With r²SCAN, we obtain for HfOZr<sub>3</sub> in Pm-3m an average Bader volume per Hf atom of 25.7 Å^3, an average Bader volume per Zr atom of 19.1 Å^3 and an average Bader volume per O atom of 10.3 Å^3.
Calculations on Cu<sub>5</sub>Ga<sub>2</sub>Pt in Pbam with r²SCAN yield an average Bader volume per Pt atom of 18.6 Å^3, an average Bader volume per Cu atom of 11.7 Å^3 and an average Bader volume per Ga atom of 12.2 Å^3.
Calculations on ordered Sr<sub>0.5</sub>Ca<sub>0.5</sub>Si<sub>2</sub> in P-3m1 with r²SCAN yield an average Bader volume per Sr atom of 19.7 Å^3, an average Bader volume per Ca atom of 14.5 Å^3 and an average Bader volume per Si atom of 25.1 Å^3.
Calculations on Be<sub>2</sub>H<sub>8</sub>MnPu in P-31m with r²SCAN yield an average Bader volume per Pu atom of 19.6 Å^3, an average Bader volume per Mn atom of 10.5 Å^3, an average Bader volume per Be atom of 1.8 Å^3 and an average Bader volume per H atom of 6.8 Å^3.
With r²SCAN, we obtain for orthorhombic Li<sub>4</sub>S<sub>4</sub>Sn an average Bader volume per Li atom of 3.8 Å^3, an average Bader volume per Sn atom of 18.2 Å^3 and an average Bader volume per S atom of 36.3 Å^3.
With r²SCAN, we obtain for Al<sub>3</sub>MgNi in Pnma an average Bader volume per Mg atom of 7.2 Å^3, an average Bader volume per Ni atom of 31.0 Å^3 and an average Bader volume per Al atom of 14.3 Å^3.
With r²SCAN, we obtain for Bi<sub>3</sub>Ge<sub>3</sub>Y<sub>10</sub> in P-62m an average Bader volume per Y atom of 20.3 Å^3, an average Bader volume per Ge atom of 36.8 Å^3 and an average Bader volume per Bi atom of 40.5 Å^3.
With r2SCAN+rVV10, we obtain for In4(P2S6)3 in P21/c an average Bader volume per In atom of 15.6 Å^3, an average Bader volume per P atom of 10.7 Å^3 and an average Bader volume per S atom of 27.9 Å^3.